DFT results

According to PBEsol+DMFT, Fe6 Sc1 Sn6 [P6/mmm, No. 191] has a largest long-lived d-shell local moment in the paramagnetic state of 1.445 Bohr magnetons and a largest equal-time local magnetic moment of any d shell of 2.135 Bohr magnetons. At the PBEsol+DMFT level, Ag1 Br1 Cl5 Cs1 Ru1 [P1, No. 1] shows a largest long-lived d-shell local moment in the paramagnetic state of 1.725 Bohr magnetons and a largest equal-time local magnetic moment of any d shell of 2.109 Bohr magnetons. At the PBEsol+DMFT level, a neutral Hf vacancy (next to 4 Hf and 12 Mn) in Hf3Mn8Al [P3m1] (36-atom cell) shows a largest long-lived d-shell local moment in the paramagnetic state of 0.685 Bohr magnetons and a largest equal-time local magnetic moment of any d shell of 2.156 Bohr magnetons. At the PBEsol+DMFT level, Sn_{Cr} in Cr3 Mg1 S8 V1 [R3m, No. 160] (1 in 6) shows a largest long-lived d-shell local moment in the paramagnetic state of 3.076 Bohr magnetons and a largest equal-time local magnetic moment of any d shell of 3.307 Bohr magnetons.